When V_Zn (q = 0) (site 2 of 2) in ordered Hg0.5Zn0.5Se0.75Te0.25 [R3m] (supercell size: 32 atoms) is calculated with DFT-PBEsol (remark: doubtful), the net spin moment of the cell is 0.212 μB and the largest spin moment on one atom is 0.049 μB. We ran DFT-HSE06 on Y_Sn in L12 Pd3Sn [Pm-3m] (on 1 of 8 sublattice sites) and found that its theoretical gap between filled and empty levels is 0.000 eV. When 2H-AlCuO2(10-10) surface [P6_3/mmc] (4.9 Å slab) is calculated with PET-OMAD-S (machine-learned potential), the surface energy is 0.97 J/m². We ran DFT-PBEsol on Sn_Ga (site 2 of 3) in ordered In0.5Ga0.375Al0.125Sb [Cm] (on 1 of 6 sublattice sites) (remark: doubtful: it relaxed to a cell whose proportions differ from the given one's by over 8%) and found that its theoretical gap between filled and empty levels is 0.000 eV. We ran DFT-r2SCAN on the (110) surface of SrZrPt2 [P4/mmm] (9.6 Å film) and found that its density of states within about 0.2 eV of the Fermi level is 0.589 states/eV per atom. When BaSSe [Cmcm] is calculated with HLE17, the mean electron effective mass is 0.99 electron masses. When SnW3 [Pm-3n] is calculated with rSCAN (remark: doubtful: it includes the strain energy of another functional's geometry), the formation energy is 0.39 eV per atom. We ran HSE12s on CGeSiSn(010) surface [Pmm2] (16.9 Å slab) and found that its theoretical band gap is 0.00 eV. We ran DFT-r2SCAN on the (010) surface of Au3GeSb [P-1] (18.7 Å film) and found that its work function is 4.73 eV. When ordered InP0.25As0.25Sb0.5(11-20) surface [P3m1] (8.8 Å slab) is calculated with DFT-HSE06, the ionization potential is 5.23 eV. When BaRh2Zn [R3m] is calculated with r2SCAN+SOC, the density of states within about 0.4 eV of the Fermi level is 0.808 states/eV per atom. When Al_Ni in Ni2SbZr [P6_3/mmc] (on 1 of 16 sublattice sites) is calculated with DFT-HSE06, the density of states within about 0.4 eV of the Fermi level is 0.317 states/eV per atom. We ran HISS on ordered Cd0.5Zn0.5S(010) surface [Cm] (7.9 Å slab) and found that its ionization potential is 7.04 eV. We ran DFT-HSE06 on cubic perovskite BaO3Zr and found that its theoretical widest gap near the Fermi level is 4.686 eV and its theoretical gap between filled and empty levels is 4.686 eV. When BaO3Zr (Pm-3m) is measured, the band gap is 5.3 eV (cubic perovskite). When Rh_Mg (q = 0) in BMgPtRh2 [P4/mmm] (supercell size: 30 atoms, reference: pure elements) is calculated with DFT-r2SCAN, the formation energy is 3.36 eV. We ran SevenNet-0 (machine-learned potential) on NiHfAs2 [Pnma] and found that its lowest optical phonon at the zone centre (negative if imaginary) is 33.61 cm⁻¹. We ran r2SCAN+SOC on Pt_In (q = 0) in In2Pt9W [P4/mmm] (supercell size: 24 atoms) and found that its density of states within about 0.4 eV of the Fermi level is 0.643 states/eV per atom. When Pt substituting for Ni in NbNi2Zn3 [P4/mmm] (1 in 8) is calculated with WC, the density of states within about 0.4 eV of the Fermi level is 0.528 states/eV per atom. When Cu2GaZr(10-10) surface [P6_3/mmc] (7.2 Å slab) is calculated with DFT-r2SCAN, the surface energy is 2.17 J/m². When V_Sr (q = 0) in In5Sr [F-43m] (supercell of 24 atoms, under indium-rich conditions) is calculated with PET-OMat-S (machine-learned potential), the formation energy is 0.82 eV. We ran DFT-r2SCAN on Mg2Zn3S5 [I-4m2] and found that its theoretical widest gap near the Fermi level is 3.106 eV and its theoretical gap between filled and empty levels is 3.106 eV. When V_Cu (q = 0) in CuMnZn6 [P4/mmm] (supercell size: 32 atoms) is calculated with r2SCAN+rVV10, the density of states within about 0.4 eV of the Fermi level is 0.299 states/eV per atom, the spin polarisation near the Fermi level is -27.39 %, the net spin moment of the cell is 14.38 μB and the largest spin moment on one atom is 3.775 μB. When the (10-10) surface of Y3CuGa2Al3 [P-62m] (6.0 Å film) is calculated with HSEsol, the density of states within about 0.2 eV of the Fermi level is 0.637 states/eV per atom. When Sn5CdTe3Se3 [P1] is calculated with BEEF-vdW (remark: doubtful: it includes the strain energy of another functional's geometry), the formation energy is -0.36 eV per atom. When a neutral H vacancy (site 1 of 2) in KCuH2 [C2/m] (32-atom cell, from the pure elements) is calculated with DFT-r2SCAN, the formation energy is 1.40 eV. When ordered Si0.5Sn0.5 [Pmna] is calculated with DFT-PBEsol, the volume is 26.3 Å³ per atom. We ran r2SCAN+D3(BJ) on S_i (q = 0) in Mo3SSe7Ta [P3m1] (supercell size: 36 atoms, reference: pure elements) and found that its formation energy is 1.51 eV. We ran DFT-HSE06 on a (100)-oriented slab of CoNiPt2 (~9 Å thick ({110} of the parent tetragonal lattice), outermost Pt replaced by Pd) and found that its density of states within about 0.2 eV of the Fermi level is 0.245 states/eV per atom, its spin polarisation near the Fermi level is -18.95 % and its largest spin moment on one atom is 2.527 μB. When CoPTi(010) surface [Pnma] (5.3 Å slab) is calculated with PBEsol+DMFT, the largest lasting moment of a d shell in the paramagnet is 0.231 μB, the largest instantaneous moment of a d shell is 1.609 μB and the mass enhancement of the quasiparticles is 1.329. We ran DFT-PBEsol on S_O (2-fold site) in Ba5Cr5O14 [P-3m1] (on 1 of 14 sublattice sites) (remark: not the ground state; doubtful: the cell isn't fully relaxed) and found that its net spin moment of the cell is 11.1 μB and its largest spin moment on one atom is 2.240 μB. When Au2Sn3(10-10) surface [R-3c] (8.4 Å slab) is calculated with HISS (remark: doubtful), the density of states within about 0.2 eV of the Fermi level is 0.302 states/eV per atom. When v_O (q = 0) (site 3 of 5) in Ba2O7PV [Cm] (supercell size: 33 atoms) is calculated with DD-RSH-CAM, the theoretical widest gap near the Fermi level is 5.245 eV and the theoretical gap between filled and empty levels is 5.245 eV.